CaO₃Pd [#182], neutral Caᵢ, calculated in a cell of 30 atoms | PBEsol+DMFT | largest paramagnetic-state d-shell local moment at long times 0.521 μ_B | maximum instantaneous local moment of a d shell 1.151 μ_B
8H-SiC [P63mc], Pd substituting for Si (site 1 of 4), 12.5% Pd | PBEsol+DMFT | largest paramagnetic-state d-shell local moment at long times 0.023 μ_B | maximum instantaneous local moment of a d shell 1.009 μ_B
Co2P2O7 [P21/c] | PBEsol+DMFT (remark: not the ground state) | largest paramagnetic-state d-shell local moment at long times 2.913 μ_B | maximum instantaneous local moment of a d shell 2.929 μ_B
Co₂Ta [#227], As_{Co}, sublattice concentration 1/16 | PBEsol+DMFT | largest paramagnetic-state d-shell local moment at long times 0.205 μ_B | maximum instantaneous local moment of a d shell 1.479 μ_B